DFT results

evGW0@r2SCAN run on MgSiO3 (R32) finished: computed E_g^dir = 8.872 eV; vs measured: MgSiO3 (enstatite, Pbca): band gap = 8.8 eV (300 K, normal-incidence specular reflectance)